1. titanium trialuminide (TiAl3) in I4/mmm, O diffusing interstitially, in the slowest direction, nearly isotropic: r2SCAN + harmonic transition-state theory (remark: not checked against measurements) log10 of the diffusivity in m²/s (100 °C) -11.7, log10 of the diffusivity in m²/s (400 °C) -9.2, log10 of the diffusivity in m²/s (800 °C) -8.3, activation energy of diffusion (Arrhenius slope at 400 °C) 0.32 eV, log10 of the diffusion prefactor D0 in m²/s (400 °C) -6.8
2. nickel monoaluminide (NiAl) in Pm-3m, F diffusing interstitially: r2SCAN + harmonic transition-state theory (remark: not checked against measurements; most of the impurity would be trapped at vacancies, so a measured diffusivity would be lower) log10 of the diffusivity in m²/s (100 °C) -11.8, log10 of the diffusivity in m²/s (400 °C) -9.7, log10 of the diffusivity in m²/s (800 °C) -8.8, activation energy of diffusion (Arrhenius slope at 400 °C) 0.35 eV, log10 of the diffusion prefactor D0 in m²/s (400 °C) -7.1